1. RuGe2 (space group C2/m, no. 12), under uniaxial strain of -1% in the [100] direction: BLYP theoretical electronic band gap 0.00 eV
2. SrIr2As2 (space group I4/mmm): HISS theoretical electronic band gap 0.00 eV
3. SnMgP2O8 (space group C2/m, no. 12), under biaxial strain of -1.5% in the (100) plane, other dimensions fixed: GGA-PBEsol softest optical mode frequency at q = 0 (negative if unstable) 148.7 cm⁻¹, mean clamped-ion dielectric constant 3.116, direction-averaged n(0) 1.765
4. Zn6Ru (space group Fm-3m, no. 225): r²SCAN density of electronic states g(E) within roughly 0.2 eV on either side of the Fermi level 0.382 states/eV per atom
5. GaCuCaSr (space group Amm2, no. 38), in the SrCaPdGa lattice: HSE density of electronic states g(E) within roughly 0.2 eV on either side of the Fermi level 0.640 states/eV per atom, avg. Fermi velocity vF 4.869 10⁵ m/s
6. SnAlPt (space group F-43m, no. 216): DFT-LDA theoretical electronic band gap 0.00 eV
7. Rb2HSeI (space group P21/m): r²SCAN directional harmonic mean hole mass ⟨1/mh*⟩⁻¹ 1.794 m₀
8. MgHgS2 (space group P-4m2), -1% uniaxial strain along [100]: PET-OMAD-S (machine-learned potential) (remark: without LO-TO splitting) highest Γ-point phonon frequency 347 cm⁻¹
9. In2S2Te (space group Immm, no. 71): GGA-PBEsol softest optical mode frequency at q = 0 (negative if unstable) -38.74 cm⁻¹
10. sodium pentasulfide (space group C2/m, no. 12): GGA-PBEsol directional harmonic mean hole mass ⟨1/mh*⟩⁻¹ 0.458 m₀, shear modulus (VRH average) 10.81 GPa, VRH-averaged elastic modulus E 28.84 GPa, Poisson's ratio νH in the Hill approximation 0.333, longitudinal sound velocity vl (polycrystalline) 4.222 km s⁻¹
11. antiperovskite AlGd3C, under biaxial strain of -3.6% in the (001) plane, other dimensions fixed: optB88-vdW+U+SOC density of electronic states g(E) within roughly 0.2 eV on either side of the Fermi level 0.504 states/eV per atom, highest spin moment of any atom 6.864 Bohr magnetons, maximum magnitude of the site-projected orbital moment 0.006 Bohr magnetons
12. AlIn4PAs4 (space group R3m, no. 160): PBEsol0 softest optical mode frequency at q = 0 (negative if unstable) 36.14 cm⁻¹
13. AlGa5Sb6 (space group C222, no. 21): HSE theoretical electronic band gap 0.94 eV
14. Ta3As5 (space group Cmcm, no. 63): GGA-PBEsol formation enthalpy -0.14 eV per atom
15. K3AgCl4 (space group Cmmm): r²SCAN+D4 average volume per atom 27.8 Å^3/atom
16. strontium orthotitanate (space group Pbam, no. 55): HSE theoretical smallest direct gap 4.269 eV
17. ScHfP2 (space group I41/amd): GGA-PBEsol (remark: without LO-TO splitting) highest Γ-point phonon frequency 364 cm⁻¹
18. YbWF6 (space group Fm-3m): r²SCAN (remark: doubtful: the average over energy may be far from the value at the Fermi level itself, and can even change the other way) density of electronic states g(E) within roughly 0.2 eV on either side of the Fermi level 1.868 states/eV per atom
19. WTaS2Te2 (space group P3m1, no. 156): vdW-DF-cx+SOC density of electronic states g(E) within roughly 0.2 eV on either side of the Fermi level 0.493 states/eV per atom
20. GaZn2Hf3 (space group P-3m1, no. 164): PET-OMat-S (machine-learned potential) c44 21.41 GPa, Poisson's ratio νH in the Hill approximation 0.412, longitudinal sound velocity vl (polycrystalline) 3.519 km s⁻¹, transverse sound velocity vt of the polycrystalline aggregate 1.363 km s⁻¹, Debye temperature from elastic wave velocities 175.0 K
21. AlGa3NAs3 (space group Amm2, no. 38): GFN1-xTB (tight binding) average volume per atom 20.5 Å^3/atom
22. LaScSe2 (space group R-3m), on the lattice of YScSe2: r²SCAN density of electronic states g(E) within roughly 0.2 eV on either side of the Fermi level 0.537 states/eV per atom, avg. Fermi velocity vF 6.088 10⁵ m/s, polarization-averaged intraband plasma energy 5.494 eV, basal-plane Drude plasma energy ħω_p 5.261 eV, free-carrier plasma energy in the c direction 5.932 eV, product of resistivity and electron mean free path, averaged over directions 11.92 10⁻¹⁶ Ω m²
23. barium gadolinium tantalate (space group Fm-3m, no. 225): HSE theoretical electronic band gap 4.90 eV
24. Bi2Sn2S5 (space group Cm, no. 8): GGA-PBEsol Debye temperature from elastic wave velocities 215.2 K